DFT results

Within DFT (r2SCAN), Li2Ga2GeS6 in Fdd2 is found to have a gap slope with pressure of -17.3 meV/GPa, a theoretical gap slope with log volume of 0.57 eV, a theoretical least direct gap slope with log volume of -1.51 eV and a hydrostatic bulk modulus of 32.9 GPa.
Within DFT (r2SCAN), intermetallic Pd2Au3Sn2 in C2/m is found to have an energy of formation of -0.2 eV/atom.
Within DFT (r2SCAN), intermetallic HfZrIrCu in F-43m is found to have a states at the Fermi level per eV per atom of its element (Hf 5d) of 0.80, a states at the Fermi level per eV per atom of its element (Zr 4d) of 0.99, a states at the Fermi level per eV per atom of its element (Ir 5d) of 0.38 and a states at the Fermi level per eV per atom of its element (Cu 3d) of 0.16.
Within hybrid DFT (HSE06), cesium nickel fluoride (Cs4Ni3F10) in Cmce is found to have a sizes of the largest moments within atomic spheres (Ni) of 1.75 μB.
Within DFT (r2SCAN), Sr2MnZn2As2O2 in I4/mmm is found to have a bulk modulus of 73 GPa.
Within DFT (r2SCAN), intermetallic Mo3NiRh4 in I4/mmm is found to have an interband ε2 (0.5 eV) of 110, an interband ε2 (0.75 eV) of 81, an interband ε2 (1 eV) of 74, an interband ε2 (1.25 eV) of 59, an interband ε2 (1.5 eV) of 56 and an interband ε2 (2 eV) of 43.
iron tin chloride (Fe2SnCl8) in C2/m was studied in r2SCAN+U+rVV10, where its mean Bader charge (Fe) equals 1.59 e, its mean Bader charge (Sn) equals 1.41 e and its mean Bader charge (Cl) equals -0.57 e.
CaNb3S6 in P6322 was studied in DFT (r2SCAN), where its quadrupole coupling size (S) equals 4.15 MHz and its highest NQR line (S) equals 2.14 MHz.
barium cerium cobalt sulfide (BaCe2CoS5) in I4/mcm was studied in DFT (r2SCAN), where its quadrupole coupling size (Co) equals 37.3 MHz and its highest NQR line (Co) equals 8.00 MHz.
Within r2SCAN+U, lanthanum magnesium nickel oxide (La2MgNiO6) in C2/m is found to have a distance to the next valence band of 0.01 eV.
intermetallic TaAl2 in Cmcm was studied in DFT (r2SCAN), where its absorption of a small sphere in water (400 to 700 nm) equals 13 μm²/μm³ and its absorption of a small sphere in water (700 to 1350 nm) equals 5.1 μm²/μm³.
Within DFT (r2SCAN), intermetallic Nb5Rh4Cu in P4/mmm is found to have a plasma frequency of 5.94 eV, a rms Fermi velocity of 4.93 ×10⁵ m/s, a resistivity times mean free path of 7.43 ×10⁻¹⁶ Ω m², a lowest plasma frequency of 4.68 eV, a highest plasma frequency of 6.48 eV and a resistivity times mean free path along best axis of 6.25 ×10⁻¹⁶ Ω m².